Compound  Symmetry  System  Theory  r2SCAN E_ads(N2, molecular) [eV]
V7S8  P3121  (10-12) surface  r²SCAN  -1.18
Sc5SiS4(001) slab  I4/m  -  r²SCAN  -0.43
ZrTc4Ge2(110) slab  P42/mnm  -  r²SCAN  -1.07
Dy2Ru2Sn(112) slab  Immm  -  r²SCAN  -0.92
Mo2Mn6Si2B3(001) slab  Pmmn  -  r²SCAN  -1.11
La7In3O2(001) slab  I4/mmm  -  r²SCAN  -1.07
Fe8Ga(110) slab  I4/mmm  -  r²SCAN  -1.10
YThSi2(001) slab  C2/c  -  r²SCAN  -1.18
FeBe2(0001) slab  P3m1  -  r²SCAN  -0.72
ZrRu3Al2  P-3m1  (11-20) surface  r²SCAN  -1.23